Calculated properties

Compound & Symmetry & Case & Method & Remark & Result \\
\hline
rock-salt scandium mononitride & Fm-3m & under biaxial strain of -0.75% in the (001) plane & PBEsol & - & lowest ω_opt(Γ) (< 0 if imaginary) 285.1 cm⁻¹ \\
tetragonal Cd2STe & P-4m2 & - & PET-OMat-S (machine-learned potential) & - & lowest ω_opt(Γ) (< 0 if imaginary) 42.48 cm⁻¹ \\
tetragonal NbAs (niobium monoarsenide) & I41md & uniaxial strain ∥ [001]: +2.4% & PBEsol & doubtful: the k-mesh, or the interpolation on it, may be too coarse & lowest ω_opt(Γ) (< 0 if imaginary) 145.7 cm⁻¹ \\
Na2TaNbO6 & R3 & +1.5% biaxial strain in the (0001) plane & SevenNet-0+D3(BJ) (machine-learned potential) & - & lowest ω_opt(Γ) (< 0 if imaginary) 51.22 cm⁻¹ \\
Ni2GeSi & Pmn21 & - & MACE-MPA-0 (machine-learned potential) & - & lowest ω_opt(Γ) (< 0 if imaginary) 119.0 cm⁻¹ \\
NiSe (nickel(II) selenide) & - & 2D form & SevenNet-l3i5 (machine-learned potential) & - & lowest ω_opt(Γ) (< 0 if imaginary) 66.23 cm⁻¹ \\
monoclinic HfCl4 (hafnium(IV) chloride) & P2/c & - & PBE+D3(BJ) & - & lowest ω_opt(Γ) (< 0 if imaginary) 39.44 cm⁻¹; average electronic part of the relative permittivity 3.241; orientationally averaged refractive index in the long-wavelength limit 1.800 \\
tetragonal Ta2WRu & P4/mmm & - & PET-OMat-S (machine-learned potential) & - & lowest ω_opt(Γ) (< 0 if imaginary) 104.2 cm⁻¹ \\
In3PAs2 & Pmm2 & +2% biaxial strain in the (001) plane, other dimensions held & MACE-MPA-0 (machine-learned potential) & - & lowest ω_opt(Γ) (< 0 if imaginary) 40.30 cm⁻¹ \\
NbW & Cmmm & at 6 GPa & PET-OMat-S (machine-learned potential) & - & lowest ω_opt(Γ) (< 0 if imaginary) 157.0 cm⁻¹ \\
trigonal Fe6Al2SnSi3 & P3m1 & - & PET-OMat-S (machine-learned potential) & - & lowest ω_opt(Γ) (< 0 if imaginary) 75.87 cm⁻¹ \\
hexagonal LaLi2 & P6/mmm & - & PET-MAD-S 1.6 (machine-learned potential) & - & lowest ω_opt(Γ) (< 0 if imaginary) 119.7 cm⁻¹ \\